Computed values

Formula & Case & Theory & Remark & ¹¹⁵In NQCC (C_Q) [MHz] \\
\hline
low-density a-InGaZnO4 (ρ = 5.53 g/cm³) & In atom (bonded to 6 O; to 5 O without the defect; 3.61 Å from the defect) at an O vacancy holding one H (charge +1; as H on metal; the missing O was bonded to 1 In, 2 Ga and 1 Zn; nearest metals Ga at 1.7 Å, In at 2.5 Å, Ga at 2.6 Å, Zn at 2.7 Å and Ga at 3.4 Å) & LAK on r2SCAN geometries & such values missed their lab check, which had only other elements; a learned potential made the glass & 175 \\